Computed values

* TlH4Cl (space group C2/m, No. 12): r2SCAN+rVV10 shifted to the HSE06 gap direct absorption onset at α = 1 μm⁻¹ 3.84 eV, computed excess of the optical onset over the energy gap 0.05 eV, direct absorption onset at α = 10 μm⁻¹ 4.41 eV, optical absorption coefficient for vertical transitions at a wavelength of 589 nm 0.00 per μm, ideal solar conversion efficiency of a 0.5 micron thick PV cell without phonon-assisted absorption 0.2 %
* filled skutterudite CePt4Ge12: r²SCAN shortest Pt–Ge distance 2.50 Å, shortest Ce–Ge distance 3.33 Å
* Y3RhSn2 (space group Pnma): r²SCAN mean net atomic charge of Y from Bader analysis 1.60 e, mean net atomic charge of Rh from Bader analysis -1.64 e, mean net atomic charge of Sn from Bader analysis -1.58 e
* yttrium oxycarbonate (space group Cmcm, No. 63): r²SCAN elastic constant C11 192 GPa, elastic constant C12 107 GPa, elastic constant C13 89.5 GPa, elastic constant C22 179 GPa, elastic constant C23 110 GPa, elastic constant C33 282 GPa
* Zr6Cu16Al7 (space group Fm-3m, No. 225): r²SCAN shortest Cu–Al distance 2.42 Å, shortest Zr–Cu distance 2.88 Å
* Zr2MnCoIr2Al2 (space group P-4m2): r²SCAN Zr local moment -0.05 Bohr magnetons, Mn local moment 3.77 Bohr magnetons, Co local moment -1.68 Bohr magnetons
* Cs2NaBiBr6 (space group Fm-3m): r2SCAN+rVV10 mean atomic volume 36.4 Å^3/atom
* Tl2HgPaI6 (space group R3): r2SCAN+rVV10 magnetization M 0.10 μB per atom
* Ca2Ni3AlAs4 (space group P-4m2): r²SCAN wavelength of the reflectance dip 600 nm, reflectivity at the dip 35 %
* ordered SrHf0.25Ti0.75O3 (space group Cmmm, No. 65): r²SCAN electron DOS mass mde 1.7 m_0, effective density of states at the conduction band edge at 300 K 5.5e+19 per cm³, CB1–CB2 separation 0.16 eV, mh* 2.2 m_0, hole DOS mass mdh 5.4 m_0, VB effective density of states at 300 K 3.1e+20 per cm³
* Zr2NiSi (space group P21/m): r²SCAN optical reflectivity R at 450 nm 44 %, optical reflectivity R at 550 nm 44 %, optical reflectivity R at 633 nm 50 %, optical reflectivity R at 650 nm 51 %
* PrNiZn (space group P-62m, No. 189): r²SCAN ε2^inter(3 eV) 13, ε2^inter(5 eV) 6.2
* KSrB5O9 (space group P21/c): r²SCAN mean K Bader volume 18.7 Å^3, mean Sr Bader volume 17.6 Å^3, mean B Bader volume 1.4 Å^3, mean O Bader volume 15.6 Å^3
* Na2HgIn3 (space group Pmm2, No. 25): r²SCAN resistivity–mean free path product along the worst axis 31.6 ×10⁻¹⁶ Ω m²
* LaAu2GaAl (space group P4/nmm, No. 129): r²SCAN optical reflectivity R at 450 nm 49 %, optical reflectivity R at 550 nm 57 %, optical reflectivity R at 633 nm 59 %, optical reflectivity R at 650 nm 60 %
* Mg3Ag2Ga4 (space group C2/m, No. 12): r²SCAN ε2^inter(0.5 eV) 85, ε2^inter(0.75 eV) 63, ε2^inter(1 eV) 52, ε2^inter(1.25 eV) 38, ε2^inter(1.5 eV) 32, ε2^inter(2 eV) 32
* CaPdCuZn (space group R3m, No. 160): r²SCAN Ca-3d N(EF) per eV per Ca atom 0.37, Pd-4d N(EF) per eV per Pd atom 0.16, Cu-3d N(EF) per eV per Cu atom 0.072, Zn-3d N(EF) per eV per Zn atom 0.010
* RbKIn2Cl8 (space group I-4): r2SCAN+rVV10 electron DOS mass mde 0.61 m_0, effective density of states at the conduction band edge at 300 K 1.2e+19 per cm³, CB1–CB2 separation 0.95 eV, mh* 6.2 m_0, hole DOS mass mdh 11 m_0, VB effective density of states at 300 K 9.4e+20 per cm³
* Sr3I5Br (space group P2/m, No. 10): r2SCAN+rVV10 I 5p orbital occupancy per atom 5.8, occupied I 5p band centre relative to the VBM -1.21 eV, Br 4p orbital occupancy per atom 5.8, occupied Br 4p band centre relative to the VBM -2.00 eV
* TlNbO(P2O7) (space group P21/c): r²SCAN conduction-band effective mass 5.30 m_0
* SrMgCuSi2 (space group I-4m2, No. 119): r²SCAN Cu 3d orbital occupancy per atom 9.8, normalized first moment of the occupied Cu 3d projected density of states about EF -3.04 eV, Si 3p orbital occupancy per atom 3.8, normalized first moment of the occupied Si 3p projected density of states about EF -2.58 eV
* TlCaBiCl6 (space group P-31c): r2SCAN+rVV10 Cl 3p orbital occupancy per atom 5.6, occupied Cl 3p band centre relative to the VBM -2.03 eV
* Rb3Fe(PO4)2 (space group C2/m): r2SCAN+U formation enthalpy -2.38 eV per atom
* ZnCr2(PO4)2 (space group C2/c, No. 15): r2SCAN+U shifted to the HSE06 gap zero-frequency electronic refractive index 1.71, high-frequency dielectric constant 2.92, index of refraction n for 589 nm light 1.73, static electronic birefringence 0.022, birefringence at 589 nm 0.022, Vd 51
* PbTmInCl6 (space group P-31c, No. 163): r2SCAN+rVV10 valence-band separation Ev1 − Ev2 0.00 eV
* Mn2CrO4 (space group P-1, No. 2): r2SCAN+U Mn 3d orbital occupancy per atom 5.0, occupied Mn 3d band centre relative to the VBM -3.39 eV, Cr 3d orbital occupancy per atom 4.1, occupied Cr 3d band centre relative to the VBM -2.72 eV, O 2p orbital occupancy per atom 5.1, occupied O 2p band centre relative to the VBM -4.22 eV
* Nb5Pt3 (space group Cmmm): r²SCAN resistivity–mean free path product along the worst axis 16.7 ×10⁻¹⁶ Ω m²
* YAl6Si18O2N30 (space group P1, No. 1): r2SCAN shifted to the HSE06 gap direct absorption onset at α = 10 μm⁻¹ 1.41 eV, ideal solar conversion efficiency of a 0.5 micron thick PV cell without phonon-assisted absorption 30.2 %
* C15H8FNO2 (space group P-1, No. 2): r2SCAN+rVV10 shifted to the HSE06 gap refractive index at 589 nm in a direction 45° from the b axis 1.50, refractive index for 589 nm light polarised at an angle of 34° to the a-axis 2.10, refractive index at 589 nm at 16° to the c axis 2.46
* TaNiAu2 (space group P4mm, No. 99): r²SCAN Ta 5d orbital occupancy per atom 4.1, normalized first moment of the occupied Ta 5d projected density of states about EF -2.69 eV, Ni 3d orbital occupancy per atom 8.8, normalized first moment of the occupied Ni 3d projected density of states about EF -1.90 eV, Au 5d orbital occupancy per atom 9.7, normalized first moment of the occupied Au 5d projected density of states about EF -4.79 eV
* CaLa2PdO6 (space group P21/c, No. 14): r²SCAN magnitude of the La quadrupole coupling constant 62.9 MHz, highest-frequency La NQR line 13.4 MHz
* BaHgBe2F8 (space group C2/m, No. 12): r²SCAN magnitude of the Be quadrupole coupling constant 0.130 MHz, highest-frequency Be NQR line 0.071 MHz